Calculated properties

compound; system; method; interlayer binding energy E_b of the two sheets [J/m^2]
Sb2SeTe2; 2D sheet, bilayer, 0° twist, Te atop Te; PBE+D3(BJ); 0.451
HfSSe; 2D sheet, bilayer, parallel stacking, S over Se; PBE+D3(BJ); 0.269
BiSSbTe2; 2D sheet, bilayer, parallel stacking, Te over Sb; PBE+D3(BJ); 0.383
CSSiSn; 2D sheet, bilayer, 0° twist, Sn atop Sn; PBE+D3(BJ); 0.319
HfSe2; sheet, two layers, turned 180°, Se over Hf; PET-OMat-S+D3(BJ) (machine-learned potential); 0.374
MoSTe; sheet, two layers, parallel, Te over Mo; PET-OMat-S+D3(BJ) (machine-learned potential); 0.590
Bi2Se3; 2D sheet, bilayer, parallel stacking, Se over Bi; PBE+D4; 0.323
Bi2Se2Te; 2D sheet, bilayer, 0° twist, Se atop Se; PBE+D3(BJ); 0.215